[DFT-r2SCAN] ScRh₄CuGa₂ (space group P4/mmm, no. 123): mean Bader basin volume V_Bader of Sc = 9.1 Å^3, mean Bader basin volume V_Bader of Rh = 16.9 Å^3, mean Bader basin volume V_Bader of Cu = 10.7 Å^3, mean Bader basin volume V_Bader of Ga = 11.8 Å^3